Computed values

monoclinic aluminum niobate (100), 17.4 Å thick / DFT (PBE) (remark: doubtful: it includes the strain energy of another functional's geometry) / specific surface energy 1.4 J/m2
cobalt nickel silicide Co2NiSi6 (I4/mmm), (100) face, 5.6 Å thick / PET-OMAD-S (machine-learned potential) / specific surface energy 1.9 J/m2
low quartz (silica), (0001) face, 9.1 Å thick / vdW-DF-cx (remark: doubtful: it includes the strain energy of another functional's geometry) / specific surface energy 2.5 J/m2 [experimental value: SiO2 (quartz, P3121): mean surface energy = 0.78 J/m² (powder)]
hafnium titanium nitride HfTi2N3 (I4/mmm), (110) face, 4.3 Å thick / DFT (PBEsol) / specific surface energy 1.6 J/m2
Cd2PCl (11-20) (P3m1), 4.3 Å thick / DFT (PBEsol) / specific surface energy 0.2 J/m2
TiMo5 intermetallic (P4/mmm), (101) face, 9.0 Å thick / DFT-LDA (remark: doubtful: it includes the strain energy of another functional's geometry) / specific surface energy 3.6 J/m2
wurtzite copper(I) chloride (11-20) (P6_3mc), 5.6 Å thick / PET-OMAD-S (machine-learned potential) / specific surface energy 0.0 J/m2
sodium manganese chloride Na2MnCl4 (Pbam), (010) face, 6.0 Å thick / PBE+U (remark: doubtful: it includes the strain energy of another functional's geometry) / specific surface energy 0.2 J/m2